{"formula": "NaRhF6", "sg": "R-3", "xc": "HISS", "largest atomic spin magnetic moment [Bohr magnetons]": 1.262}
{"formula": "tetragonal La8AgAuAl2", "sg": "I4/mmm", "case": "+3% shear strain between [100] and [001]", "xc": "HSE06 hybrid DFT", "computed band-gap energy [eV]": 0.00}
{"formula": "SnSi3", "sg": "P-4m2", "xc": "HSE12", "computed minimum direct band gap [eV]": 1.248}
{"formula": "trigonal HfNbPtS6", "sg": "P3m1", "xc": "r2SCAN meta-GGA", "mean density of states in a window of roughly ±0.2 eV centred on E_F [states/eV per atom]": 0.263}
{"formula": "hexagonal La2Ni3Ge", "sg": "P-6m2", "case": "-0.5% biaxial strain in the (0001) plane", "xc": "HSE06 hybrid DFT", "remark": "without LO-TO splitting", "ω_max(Γ) [1/cm]": 234}
{"formula": "K6Cu2IBr3", "sg": "C2", "xc": "HSE06 hybrid DFT", "lowest zone-center optical phonon frequency (negative if imaginary) [1/cm]": 43.89}
{"formula": "cubic Hf2Ir6C", "sg": "Fm-3m", "xc": "GGA-PBEsol", "remark": "doubtful: two programs disagree under PBEsol; without LO-TO splitting", "ω_max(Γ) [1/cm]": 614}
{"formula": "trigonal GeSi2C3", "sg": "P3m1", "xc": "GLLB-SC", "computed minimum direct band gap [eV]": 4.175}
{"formula": "ω-elemental iron", "xc": "r2SCAN meta-GGA", "mean density of states in a window of roughly ±0.2 eV centred on E_F [states/eV per atom]": 0.657, "average Fermi velocity [10⁵ m/s]": 4.564, "spin polarisation near the Fermi level [%]": -60.03, "largest atomic spin magnetic moment [Bohr magnetons]": 2.970, "measured": "Fe (γ (fcc), Fm-3m): ordered moment 0.7 μB (for Fe, approximate, metastable γ-Fe at low temperature)"}
{"formula": "hexagonal TiNiAs", "sg": "P6_3/mmc", "case": "on the lattice of HfNiAs", "xc": "AM05", "mean density of states in a window of roughly ±0.2 eV centred on E_F [states/eV per atom]": 0.852, "largest atomic spin magnetic moment [Bohr magnetons]": 0.000}
{"formula": "Cd4S3Se", "sg": "I4/mmm", "xc": "r2SCAN meta-GGA", "mean atomic volume [Å3/atom]": 21.0}
{"formula": "BaCu2", "sg": "P6/mmm", "xc": "PET-OMat-S (machine-learned potential)", "bulk modulus B [GPa]": 42}
{"formula": "Cu2O", "sg": "Cmcm", "xc": "HSEsol", "computed band-gap energy [eV]": 1.88, "measured": "Cu2O (cuprite, Pn-3m): band gap 2.0 eV"}
{"formula": "tetragonal Pt2CdGa", "sg": "P4/mmm", "xc": "GGA-PBEsol", "mean density of states in a window of roughly ±0.2 eV centred on E_F [states/eV per atom]": 0.280, "shear modulus (VRH average) [GPa]": 45.98, "Hill-averaged Young's modulus [GPa]": 127.1, "elastic stiffness c11 [GPa]": 247.7, "elastic stiffness c12 [GPa]": 122.3, "elastic stiffness c13 [GPa]": 162.9}
{"formula": "orthorhombic strontium zirconium oxide", "sg": "Pnma", "case": "+4.5% shear strain between [010] and [100]", "xc": "r2SCAN+D3(BJ)", "ΔE vs. the undeformed cell [meV per atom]": 8.269, "shear stress τ [GPa]": 4.270}
{"formula": "tetragonal MgSn8", "sg": "I4/mmm", "xc": "DFT-LDA", "computed band-gap energy [eV]": 0.00}